First-principles data

formula & symmetry & experiment & method & result \\
\hline
Na1 O6 Re1 Sr2 & P2$_1$/c & - & r2SCAN shifted to the HSE06 gap & n$_∞$ 2.11; high-frequency relative permittivity 4.46; index of refraction at 589 nm 2.21; optical birefringence (λ → ∞) 0.017; Δn at 589 nm 0.021; Abbe value 15 \\
Tl3IBrF & P21/m & - & r2SCAN+rVV10 shifted to the HSE06 gap & n$_∞$ 2.33; high-frequency relative permittivity 5.43; index of refraction at 589 nm 2.48; optical birefringence (λ → ∞) 0.129; Δn at 589 nm 0.172; Abbe value 11 \\
Na2RuH6 & Cmcm & - & r2SCAN shifted to the HSE06 gap & n$_∞$ 2.17; high-frequency relative permittivity 4.72; index of refraction at 589 nm 2.30; optical birefringence (λ → ∞) 0.168; Δn at 589 nm 0.242; absorption threshold for vertical transitions at α = 1 μm⁻¹ 2.43 eV \\
scandium thiophosphate & P$\bar{1}$ & - & r2SCAN+rVV10 shifted to the HSE06 gap & n$_∞$ 2.40; high-frequency relative permittivity 5.76; index of refraction at 589 nm 2.53; optical birefringence (λ → ∞) 0.226; Δn at 589 nm 0.272; Abbe value 13 \\
thulium orthoferrite & P6$_3$cm & - & r2SCAN+U shifted to the HSE06 gap & n$_∞$ 2.07; high-frequency relative permittivity 4.27; index of refraction at 589 nm 2.15; optical birefringence (λ → ∞) 0.082; Δn at 589 nm 0.090; Abbe value 15 \\
Tl2ReI2Cl4 & C2/m & - & r2SCAN+rVV10 shifted to the HSE06 gap & n$_∞$ 2.27; high-frequency relative permittivity 5.15; index of refraction at 589 nm 2.44; optical birefringence (λ → ∞) 0.071; Δn at 589 nm 0.130; absorption threshold for vertical transitions at α = 1 μm⁻¹ 2.56 eV \\
Sr8AuAs5 & I-4 & - & r2SCAN+rVV10 shifted to the HSE06 gap & n$_∞$ 3.03; high-frequency relative permittivity 9.19; index of refraction at 589 nm 3.91; optical birefringence (λ → ∞) 0.121; Δn at 589 nm 0.063; absorption threshold for vertical transitions at α = 1 μm⁻¹ 1.63 eV \\
C$_{30}$H$_{30}$N$_6$O$_4$ & P$\bar{1}$ & - & r2SCAN+rVV10 shifted to the HSE06 gap & n$_∞$ 2.56; high-frequency relative permittivity 6.54; optical birefringence (λ → ∞) 1.090; Δn at 589 nm 1.770; absorption threshold for vertical transitions at α = 1 μm⁻¹ 0.54 eV; calculated absorption onset energy minus bandgap 0.09 eV \\
Cm2Cl3 & C2/m & - & r2SCAN+rVV10 shifted to the HSE06 gap & n$_∞$ 2.74; high-frequency relative permittivity 7.51; index of refraction at 589 nm 2.43; optical birefringence (λ → ∞) 0.372; Δn at 589 nm 0.293; absorption threshold for vertical transitions at α = 1 μm⁻¹ 1.31 eV \\
SrNbF6 & C2 & - & r2SCAN shifted to the HSE06 gap & n$_∞$ 1.47; high-frequency relative permittivity 2.17; index of refraction at 589 nm 1.49; optical birefringence (λ → ∞) 0.019; Δn at 589 nm 0.018; absorption threshold for vertical transitions at α = 1 μm⁻¹ 2.49 eV \\
As4 Mg1 & P2$_1$/c & - & r2SCAN shifted to the HSE06 gap & n$_∞$ 3.35; high-frequency relative permittivity 11.2; index of refraction at 589 nm 3.91; optical birefringence (λ → ∞) 0.278; Δn at 589 nm 0.513; absorption threshold for vertical transitions at α = 1 μm⁻¹ 1.25 eV \\
Ce1 Ho2 Na3 S6 & C2/m & - & r2SCAN shifted to the HSE06 gap & n$_∞$ 2.06; high-frequency relative permittivity 4.23; index of refraction at 589 nm 2.11; optical birefringence (λ → ∞) 0.099; Δn at 589 nm 0.114; Abbe value 25 \\
Np1 O8 P2 Pb1 & R$\bar{3}$ & - & r2SCAN shifted to the HSE06 gap & n$_∞$ 1.86; high-frequency relative permittivity 3.47; index of refraction at 589 nm 1.89; optical birefringence (λ → ∞) 0.001; Δn at 589 nm 0.002; Abbe value 44 \\
Ge1 I6 Pb2 & R$\bar{3}$m & - & r2SCAN+rVV10 shifted to the HSE06 gap & n$_∞$ 2.56; high-frequency relative permittivity 6.57; index of refraction at 589 nm 2.80; optical birefringence (λ → ∞) 0.053; Δn at 589 nm 0.084; absorption threshold for vertical transitions at α = 1 μm⁻¹ 3.02 eV \\
Cl6 Mn1 Na1 Rb3 & R$\bar{3}$m & - & r2SCAN+U+rVV10 shifted to the HSE06 gap & n$_∞$ 1.59; high-frequency relative permittivity 2.52; index of refraction at 589 nm 1.61; optical birefringence (λ → ∞) 0.000; Δn at 589 nm 0.000; Abbe value 45 \\
Cs1 Pa1 Sb2 & R$\bar{3}$m & - & r2SCAN+rVV10 shifted to the HSE06 gap & n$_∞$ 3.28; high-frequency relative permittivity 10.8; index of refraction at 589 nm 3.47; optical birefringence (λ → ∞) 0.754; Δn at 589 nm 0.113; absorption threshold for vertical transitions at α = 1 μm⁻¹ 1.57 eV \\
beta-K2SO4-type cesium selenate & Pnma & refractive index 1.595 & r2SCAN shifted to the HSE06 gap & n$_∞$ 1.64; high-frequency relative permittivity 2.68; index of refraction at 589 nm 1.65; optical birefringence (λ → ∞) 0.007; Δn at 589 nm 0.008; Abbe value 58 \\
I4 Pt1 Tl2 & P4/mmm & - & r2SCAN+rVV10 shifted to the HSE06 gap & n$_∞$ 2.34; high-frequency relative permittivity 5.47; index of refraction at 589 nm 2.49; optical birefringence (λ → ∞) 0.218; Δn at 589 nm 0.271; absorption threshold for vertical transitions at α = 1 μm⁻¹ 3.11 eV \\
C$_{12}$H$_{20}$N$_{12}$Na$_2$NiO$_{18}$ & P$\bar{1}$ & - & r2SCAN+rVV10 shifted to the HSE06 gap & n$_∞$ 1.61; high-frequency relative permittivity 2.59; index of refraction at 589 nm 1.63; optical birefringence (λ → ∞) 0.262; Δn at 589 nm 0.273; Abbe value 63 \\
C13H10BrNO2 & P-1 & - & r2SCAN+rVV10 shifted to the HSE06 gap & n$_∞$ 1.89; high-frequency relative permittivity 3.58; index of refraction at 589 nm 2.00; optical birefringence (λ → ∞) 0.607; Δn at 589 nm 0.755; Abbe value 9.8 \\
C$_{12}$H$_{12}$Br$_2$CdN$_2$ & C2/c & - & r2SCAN+rVV10 shifted to the HSE06 gap & n$_∞$ 1.84; high-frequency relative permittivity 3.40; index of refraction at 589 nm 1.90; optical birefringence (λ → ∞) 0.342; Δn at 589 nm 0.401; Abbe value 19 \\
Bi1 Ge1 In1 O5 & C2/c & - & r2SCAN shifted to the HSE06 gap with spin–orbit coupling & n$_∞$ 2.13; high-frequency relative permittivity 4.54; index of refraction at 589 nm 2.21; optical birefringence (λ → ∞) 0.049; Δn at 589 nm 0.047; Abbe value 18 \\
Cs4PtS & P4/mmm & - & r2SCAN shifted to the HSE06 gap & n$_∞$ 2.08; high-frequency relative permittivity 4.33; index of refraction at 589 nm 2.28; optical birefringence (λ → ∞) 0.005; Δn at 589 nm 0.039; absorption threshold for vertical transitions at α = 1 μm⁻¹ 2.32 eV \\
As2 Mg1 O8 Zn2 & P2$_1$/c & - & r2SCAN shifted to the HSE06 gap & n$_∞$ 1.69; high-frequency relative permittivity 2.87; index of refraction at 589 nm 1.71; optical birefringence (λ → ∞) 0.036; Δn at 589 nm 0.038; Abbe value 50 \\
C$_{10}$H$_6$F$_4$I$_2$N$_2$S & P$\bar{1}$ & - & r2SCAN+rVV10 shifted to the HSE06 gap & n$_∞$ 1.88; high-frequency relative permittivity 3.55; index of refraction at 589 nm 1.96; optical birefringence (λ → ∞) 0.343; Δn at 589 nm 0.407; Abbe value 15 \\
Ba1 H6 Si1 & R$\bar{3}$m & - & r2SCAN shifted to the HSE06 gap & n$_∞$ 2.00; high-frequency relative permittivity 4.01; index of refraction at 589 nm 2.07; optical birefringence (λ → ∞) 0.004; Δn at 589 nm 0.007; Abbe value 23 \\
Mn3Ga2O8 & C2/m & - & r2SCAN+U shifted to the HSE06 gap & n$_∞$ 2.13; high-frequency relative permittivity 4.53; index of refraction at 589 nm 2.21; optical birefringence (λ → ∞) 0.151; Δn at 589 nm 0.145; Abbe value 17 \\
Br5 Cd1 Cs1 Rb2 & I4/mcm & - & r2SCAN+rVV10 shifted to the HSE06 gap & n$_∞$ 1.73; high-frequency relative permittivity 3.00; index of refraction at 589 nm 1.77; optical birefringence (λ → ∞) 0.016; Δn at 589 nm 0.018; Abbe value 32 \\
BaSrHfS4 & I4mm & - & r2SCAN+rVV10 shifted to the HSE06 gap & n$_∞$ 2.48; high-frequency relative permittivity 6.14; index of refraction at 589 nm 2.70; optical birefringence (λ → ∞) 0.031; Δn at 589 nm 0.041; absorption threshold for vertical transitions at α = 1 μm⁻¹ 1.94 eV \\
Fe1 Mg1 O10 Ti4 & Amm2 & - & r2SCAN+U shifted to the HSE06 gap & n$_∞$ 2.21; high-frequency relative permittivity 4.87; index of refraction at 589 nm 2.34; optical birefringence (λ → ∞) 0.102; Δn at 589 nm 0.124; absorption threshold for vertical transitions at α = 1 μm⁻¹ 2.02 eV \\
Cu1 O8 Sm1 W2 & P$\bar{1}$ & - & r2SCAN shifted to the HSE06 gap & n$_∞$ 2.22; high-frequency relative permittivity 4.92; index of refraction at 589 nm 2.35; optical birefringence (λ → ∞) 0.203; Δn at 589 nm 0.286; absorption threshold for vertical transitions at α = 1 μm⁻¹ 2.72 eV \\
Ba1 Co1 Nb1 O5 & C2/c & - & r2SCAN+U shifted to the HSE06 gap & n$_∞$ 2.18; high-frequency relative permittivity 4.73; index of refraction at 589 nm 2.30; optical birefringence (λ → ∞) 0.112; Δn at 589 nm 0.165; Abbe value 10 \\